Simulation summary

When the Sc6WN8(111) surface (Fm-3m) is calculated with DFT-LDA, the surface energy per unit area is 2.53 J/m^2.
When Mg2MnN2 (Ibca) is calculated with r²SCAN+rVV10, the largest atom-resolved magnetic moment is 3.60 μB, the μ_0M_s is 0.00 T and the E(lowest non-FM order) − E(FM) is -349 meV per magnetic atom.
When Li8PbCd3Sn4S15 (Pm) is calculated with r2SCAN meta-GGA, the formation enthalpy is -0.95 eV per atom.
We ran HSE06 hybrid DFT on Mg7Co2O9 (Fm-3m) (remark: the magnetic order is undecided) and found that its total magnetic moment per atom is 0.00 μB/atom.
When La6Sn2C (Fm-3m) (face: (1 0 0)) is calculated with r²SCAN, with faces that a learned potential relaxed and DFT didn't, the formation energy of a 5 nm nanoparticle from MLIP-relaxed slabs (no DFT relaxation) is -0.364 eV per atom.
When an interstitial Cu atom in Li8PbHg4Sn3Te16 (P-4) is calculated with r²SCAN+rVV10, the net spin moment change of the simulation cell after inserting one copper atom is 0.00 μB.
When RaSi2S5 (Fd-3m) is calculated with r2SCAN meta-GGA, the total magnetic moment per atom is 0.00 μB/atom.
When Ir13O26(O2) (P2/m) is calculated with r2SCAN meta-GGA, the G is 82 GPa and the elastic modulus (E) is 221 GPa.